DFT results

Q: What does DFT (PBE) give for the (100) surface of SrRu2As2 in I4/mmm (8.3 Å film)?
A: The vacuum work function is 3.97 eV.